Computed values

amorphous Al$_2$O$_3$ with 7.2×10¹⁴ OH/cm², reaction C2H5O* + H* → EtOH at a full inhibitor layer of ethanol (bound by EtOH + OH* → C2H5O* + H2O; 5.4 per nm²), supercell area of 1.11 nm² by transition-state theory on optB88-vdW//r2SCAN+rVV10 (remark: r2SCAN+rVV10 missed its lab check on layers' densities and losses; one patch of a glass that a learned potential made; the loss may only thin the layer; the slab has a lower form) => lg(r$_{net}$ / s⁻¹) per site, competing pathways excluded, T = 150 °C 7.6, lg(r$_{net}$ / s⁻¹) per site, competing pathways excluded, T = 250 °C 9.3, lg(r$_{net}$ / s⁻¹) per site, competing pathways excluded, T = 350 °C 10.5, lg(r$_{net}$ / s⁻¹) per site, competing pathways excluded, T = 450 °C 11.1
Cl on S's site near the interface of amorphous HfO2 on monolayer MoS2, 1.3 Å into the monolayer MoS2 from interface 1 by HSE06+D3(BJ) (remark: one site in one model; a metastable level; includes a wider rearrangement of the stack; this method missed its lab check) => ε(0/-1) − E$_{VBM}$ (monolayer MoS$_2$) 2.02 eV
thermal ALD of RuAl on Al-terminated RuAl(100) from Ru(tmm)(CO)3, then Al(CH3)2Cl, then H2, doses: 10 Pa for 2 s then 100 Pa for 10 s then 100 Pa for 10 s, with 5 s purges, tmm: trimethylenemethane by a mean-field microkinetic model on r2SCAN+rVV10//rev-vdW-DF2 (worse than guessing on published processes) (remark: this model missed its lab check; growth from the precursor alone may be false; the model has no sink for the precursor's carbon, so any that stays limits growth; the cycles deposit an excess of the co-reactant's metal, with solid C favoured; the co-reactant alone keeps depositing its own metal) => net growth per cycle (GPC) of Al at 300 °C 1.1 atoms/nm², net growth per cycle (GPC) of Ru at 300 °C 0.034 atoms/nm²
AlMo$_3$ (Pm$\bar{3}$n), freestanding [100]-oriented nanowire, 0.48 nm in diameter,, wire stoichiometry Al$_2$Mo$_4$, 6 atoms in the 1D unit cell, temperature 300 K, axial current flow by PBEsol on rescaled r2SCAN geometries (remark: not checked against measurements) => ballistic conductance G$_b$ 3.97 G₀, Sharvin conductance per unit cross section G$_{Sh}$/A 1.70 ×10¹⁵ S/m², area-normalized ballistic conductance relative to bulk 3.05, CRTA conductivity divided by the bulk value at identical τ 4.67
the reaction SiCl2N(C(CH3)(NCH3))(CH3)* → SiClN(C(CH3)(NCH3))(CH3)* + Cl* on Co/Si-terminated CoSi(100) by r2SCAN+rVV10//rev-vdW-DF2 (remark: not checked against measurements; the slab's lower magnetic state isn't used) => energy of reaction with all species adsorbed separately 0.36 eV
an isolated pair of neutral P and Hg atoms, lowest electronic state found, relative to the separate atoms by scalar-relativistic CCSD(T) (remark: not checked against measurements) => energy relative to the separated atoms at R = 1.8 Å 4.326 eV, energy relative to the separated atoms at R = 2 Å 1.819 eV, energy relative to the separated atoms at R = 2.2 Å 0.901 eV, energy relative to the separated atoms at R = 2.4 Å 0.367 eV, energy relative to the separated atoms at R = 2.6 Å 0.159 eV
reaction Ir(Me-amd)* → Ir* + Me-amd* on Ir(111), Me-amd: N,N'-dimethylacetamidinate by harmonic transition-state theory on optB88-vdW//rev-vdW-DF2 (remark: the same calculation in rev-vdW-DF2 missed its lab check on barriers) => log10 of the forward rate constant in s⁻¹ at 200 °C 5.0, log10 of the forward rate constant in s⁻¹ at 300 °C 6.0, log10 of the forward rate constant in s⁻¹ at 400 °C 6.8, log10 of the site-normalized backward rate constant in s⁻¹ at unit coverages, 300 °C 9.9
reaction CH3* → CH2* + H* on Al-terminated θ-CuAl2(001) precovered with 8.2 CH3 per nm², A = 1.46 nm² by RPBE//rev-vdW-DF2 (remark: the surface itself rearranges; the layer rearranges into a higher form than its reference, and a lower one may exist) => E$_{TS}$ − E$_{IS}$, with the adsorbed reactant as initial state 1.76 eV, E$_a$,rev (from separately adsorbed products) 1.55 eV, E$_{TS}$(covered) − E$_{TS}$(clean), both relative to the gas phase 1.67 eV